Formula & Case & Method & Remark & Result \\
\hline
Si(nPr)(OMe)3 adsorbed on bare β-Mo2N(001) & molecular adsorbate, areal density 0.69 nm⁻² & rev-vdW-DF2 & the surface is metastable, as it has a lower form & shortest O-Mo bond length between adsorbate and surface 2.15 Å \\
PFO adsorbed on Mo(110) & - & rev-vdW-DF2 & - & minimum adsorbate–surface O–Mo distance 2.16 Å; minimum adsorbate–surface P–Mo distance 2.36 Å; intra-adsorbate O–P bond length 1.66 Å; intra-adsorbate P–F bond length 1.60 Å \\